First-principles data

crystal, space group, case, functional, remark, result
Si, -, "defect pair of substitutional S and N in an interstitial position, charge 0, spin 1/2, about Cs symmetry, nucleus: Si with 4 Si at 2.36 to 2.37 Å, 5.91 Å from the atom with the most spin, mean of 2 alike", HSE06, the cell is far too small for this state, ∫(ρ↑ − ρ↓) dV over the atom's Voronoi cell 0.010 electrons; site-projected net spin of s character (PAW sphere) 0.002 electrons; p-projected spin magnetization within the atom's PAW sphere 0.002 electrons
wurtzite ZnO, P63mc, "Ag on Zn's site next to Na on Zn's site, charge -1, spin 1/2, about Cs symmetry, nucleus: O with 2 Zn at 1.92 Å, 1 Ag at 2.02 Å and 1 Na at 2.25 Å, 2.02 Å from the atom with the most spin", PBEsol on HSE06 geometries, sensitive to the k-mesh, isotropic hyperfine interaction with the oxygen-17 nucleus -15.9 MHz; anisotropic ¹⁷O hyperfine coupling constant b (A∥ = a + 2b) -34.0 MHz; ¹⁷O nuclear quadrupole coupling e²Qq/h -4.08 MHz; ∫(ρ↑ − ρ↓) dV over the atom's Voronoi cell 0.220 electrons
unmodified iridium (111), -, "ordered monolayer of the phosphonic acid C12H11O3P (R-PO(OH)2 → RPO3H* + ½ H2, R = biphenyl-4-yl), 3.93 molecules/nm², 2 per cell", r²SCAN+rVV10 on rev-vdW-DF2 geometries, not checked against measurements, WF of the uncoated surface 5.65 eV
α-quartz SiO2, "P3221, #154", "defect pair of Zr replacing Si and Li in an interstitial position, spin magnetic moments of 1 and 0 μB in charge states 0 and -1, respectively", HISS, a lower electronic state was found; such values missed their lab check, "vertical excitation energy from the defect level to the CBM, initial charge state -1 5.63 eV; Eem^vert (h⁺ capture, initial q = -1) 3.34 eV"
wurtzite AlN with Ca on 8.33% of the cation sites and Ti on 8.33% of the cation sites, -, "(0001) film at -2% biaxial strain, one quasi-random Al40Ca4Ti4N48 cell, uniform polarization reversal through the layered hexagonal structure", LDA, not checked against measurements, "ferroelectric switching barrier 486.5 meV per formula unit; energy of the switched state relative to the initial state, with the dopant sites unchanged 13.4 meV per formula unit; spontaneous polarization Ps (half the switched charge along c) 138.1 μC/cm2"
clean TiN(100) after replacing N with 3 Cl at 1.4 nm⁻², -, "recoil ejection of TiCl from the surface, outward-normal kick to the whole TiCl group incl. shared ligands, 4 Ti-N and 3 Cl-Ti bonds to the surface, Ti 2.53 Å below the highest atom, 0.71 nm² cell, 0 K, one trajectory, 9.946 eV recoil, departing fragment = kicked atoms plus ligands that stayed on them, minus any that broke away", r²SCAN molecular dynamics, -, maximum backward pull on the departing fragment 3.30 eV/Å; height gained by the departing fragment at the maximum pull-back force 0.50 Å
interstitial O near the interface of amorphous Al2O3 on amorphous InGa3Zn2O8, -, "3.6 Å into the amorphous Al2O3 from interface 1, bonded to 1 Al + 1 O at charge +1, bonded to 4 Al at charge -2", HSE06, one site in one model; this method missed its lab check, "isotropic HFCC (17O) of the atom with the largest spin population, charge state +1 -52.3 MHz"
"t-Hf0.5Zr0.5O2 (101) slab in vacuum (P42/nmc, 6 cation layers)", -, "indexed on a 3.6 × 3.6 × 5.2 Å cell, Hf and Zr in alternate planes, bare, doped with 1 Ce for Hf per 45 Å² cell, dopants in the second cation layer", r²SCAN+rVV10, not checked against measurements, "average bond-vector distortion on doping, cation layer 1 counted from the dopant side 0.25 Å; average bond-vector distortion on doping, cation layer 2 counted from the dopant side 0.16 Å; average bond-vector distortion on doping, cation layer 3 counted from the dopant side 0.06 Å; average bond-vector distortion on doping, cation layer 4 counted from the dopant side 0.02 Å; average bond-vector distortion on doping, cation layer 5 counted from the dopant side 0.01 Å; average bond-vector distortion on doping, cation layer 6 counted from the dopant side 0.01 Å"
gaseous AlMe3(AsH3), -, name: (arsine)trimethylaluminium, binary-encounter-Bethe (BEB) theory on G0W0 levels//ωB97X-D3(BJ), not checked against measurements, total cross section for ionization by electron impact at 70 eV 19.0 Å²; total cross section for ionization by electron impact at 100 eV 17.8 Å²; total cross section for ionization by electron impact at 200 eV 13.4 Å²; total cross section for ionization by electron impact at 500 eV 7.56 Å²; total cross section for ionization by electron impact at 1000 eV 4.50 Å²
H interstitial in amorphous SnO2, -, -, HISS, "a learned potential made the glass; not checked against measurements; leaves out levels buried in the valence band; some of its traps are shallow in r2SCAN, and may ionise in a larger cell", "σ over sites of the occupied KS defect-level energy (q = -1, OH beside two trapped electrons) 0.62 eV"
GaAlSb2, P-4m2, "Rh on Al's site, an ordered alloy, in the growth that favours it most, with chemical potentials relative to the elements of -1.83 eV for Rh and -0.48 eV for Al", r²SCAN+rVV10 with HSE06 band edges, not checked against measurements, E_form at the VBM (q = -1) 3.75 eV; E_form at the VBM (q = -2) 4.83 eV
gaseous FeH, -, name: iron monohydride, binary-encounter-Bethe (BEB) theory on G0W0 levels//ωB97X-D3(BJ), not checked against measurements, total cross section for ionization by electron impact at 50 eV 4.78 Å²; total cross section for ionization by electron impact at 70 eV 5.06 Å²; total cross section for ionization by electron impact at 100 eV 5.11 Å²; total cross section for ionization by electron impact at 200 eV 4.49 Å²; total cross section for ionization by electron impact at 500 eV 2.97 Å²; total cross section for ionization by electron impact at 1000 eV 1.90 Å²